Computed values

Compound & Case & Theory & Remark & Result \\
\hline
gaseous Zn(acac) & name: (acetylacetonato)zinc & binary-encounter-Bethe (BEB) theory on Hartree-Fock orbitals with an ωB97M-V threshold & not checked against measurements & σ$_{ion}$ (total, electron impact, 50 eV) 14.5 Å²; σ$_{ion}$ (total, electron impact, 70 eV) 15.8 Å²; σ$_{ion}$ (total, electron impact, 100 eV) 15.9 Å²; σ$_{ion}$ (total, electron impact, 200 eV) 13.4 Å²; σ$_{ion}$ (total, electron impact, 500 eV) 8.36 Å²; σ$_{ion}$ (total, electron impact, 1000 eV) 5.25 Å² \\
grain boundary diffusion of Ni along the Σ3(111)[1$\bar{1}$0] symmetric tilt boundary of fcc Al & - & RPBE & the same calculation in r2SCAN missed its lab check & Ni–V pair migration energy along [1$\bar{1}$0] (Al sites) 0.80 eV; Ni–V pair migration energy along [11$\bar{2}$] (Al sites) 0.80 eV; Ni interstitial(cy) migration barrier along [1$\bar{1}$0] 0.57 eV; Ni interstitial(cy) migration barrier along [11$\bar{2}$] 0.57 eV \\